At the r2SCAN meta-GGA level, Mg₂TiO₃ [P3̄m1] shows a plasmonic quality −ε1/ε2 at 555 nm of 0.00 and a reflectance at 555 nm of 39 %.
According to r2SCAN meta-GGA, pyrochlore NiF₃ has a plasmonic quality −ε1/ε2 at 555 nm of 0.00 and a reflectance at 555 nm of 9 %.